DFT (PBEsol) gives a two-dimensional (2D) nanosheet of TaSnSe4 a work function of 5.33 eV.
SCAN gives IrAgGa6 [P-6m2] (external pressure of 6 GPa) a density of states within about 0.2 eV of the Fermi level of 0.341 states/eV per atom.
DFT (PBEsol) predicts that Hf3Zr4C2N5 [I4mm] (-0.8% equibiaxial strain in (001)) has a lattice constant a of 3.197 Å, a lattice constant c of 32.10 Å, a density of 10.06 g/cm³, a mean distance to the nearest neighbour of 2.255 Å, a shortest distance from C to its first shell of neighbours of 2.218 Å and a longest distance from C to its first shell of neighbours of 2.354 Å.
DFT (PBE) gives ThCr2Si2-type PrCo2Si2 [I4/mmm] (-1.6% equibiaxial strain in (001)) (remark: doubtful: the cells may be in different spin or electronic states, so their differences needn't come from the stated change) a lattice constant c of 9.950 Å, a density of 6.963 g/cm³ and a strain normal to the (001) plane of -0.848 %.
DFT (PBE) gives CaSi [Cmcm] (in the SrSi lattice) a density of states within about 0.2 eV of the Fermi level of 0.453 states/eV per atom and a mean Fermi velocity of 3.755 10⁵ m/s.
DFT-LDA predicts that ordered Sn0.25Ge0.375Si0.375 [P3m1] (external pressure of 2 GPa) (remark: without LO-TO splitting) has a highest zone-center phonon frequency of 433 cm-1.
PET-MAD-S 1.6 (machine-learned potential) gives a two-dimensional (2D) nanosheet of SnMgO2 a lowest optical phonon at the zone centre (negative if imaginary) of 200.4 cm⁻¹.
PET-OMat-S (machine-learned potential) predicts that hexagonal MnFeP has a shear modulus (Hill average) of 100.1 GPa, a Young's modulus (Hill average) of 253.5 GPa, an elastic constant C11 of 298.9 GPa, an elastic constant C12 of 91.54 GPa, an elastic constant C13 of 137.4 GPa and an elastic constant C33 of 299.6 GPa.